## O-vacancy–2H complex near the interface of an amorphous Al₂O₃ overlayer on monolayer MoS₂, 1.5 Å deep in a-Al₂O₃, measured from interface 1
TASK results
remark: one site in one model; shallow levels aren't counted; the passivant doesn't stay bonded at the defect; includes a wider rearrangement of the stack; the defect moves or rebonds away from this site
lowest-energy charge state when the Fermi level lies at the monolayer MoS₂ valence-band edge: 4 e
lowest-energy charge state when the Fermi level is at the conduction band edge of the MoS₂ monolayer: 0.00 e

## N vacancy with added F near the interface of h-BN on monolayer MoS₂, 1.8 Å into the h-BN from interface 1
r2SCAN+rVV10 results
remark: one site in one model; shallow levels aren't counted; includes a wider rearrangement of the stack; its depth differs with its charge
lowest-energy charge state when the Fermi level lies at the monolayer MoS₂ valence-band edge: 2 e
lowest-energy charge state when the Fermi level is at the conduction band edge of the MoS₂ monolayer: 0.00 e

## O interstitial near the amorphous HfO₂/monolayer MoS₂ interface, distance to interface 1 = 5.5 Å, in a-HfO₂, local coordination 1 Hf + 1 O at q = +1, 3 Hf at q = -2
TASK results
remark: one site in one model; shallow levels aren't counted; includes a wider rearrangement of the stack; the defect moves or rebonds away from this site; its depth differs with its charge
lowest-energy charge state when the Fermi level lies at the monolayer MoS₂ valence-band edge: 0.00 e
lowest-energy charge state when the Fermi level is at the conduction band edge of the MoS₂ monolayer: -2 e